- MnCoIr2 in P4/mmm, tetragonal: r2SCAN V/N 13.2 Å^3/atom
- In2SiS5 in P-1: r²SCAN+rVV10 V/N 21.7 Å^3/atom
- RbKLiAlH6 in R-3m, rhombohedral: HSE06 theoretical energy gap 3.53 eV
- NaBaCr2F9 in P2_1/c, monoclinic: r²SCAN+U ρ_calc 4.24 g/cm³, signed distance to the hull of all other phases (positive above) -6 meV atom⁻¹
- Ti4MoC3N2 in P6_3/mmc, hexagonal: r2SCAN modulus of rigidity 206 GPa, E-modulus 501 GPa
- MnBe2 in P63/mmc: r2SCAN modulus of rigidity 154 GPa, E-modulus 309 GPa
- BaCoZnAs2 in I-4m2, tetragonal: r2SCAN formation energy per atom -0.65 eV atom⁻¹
- Li6Ba6In6NHOF36 in P1, triclinic: HSE06 theoretical energy gap 3.47 eV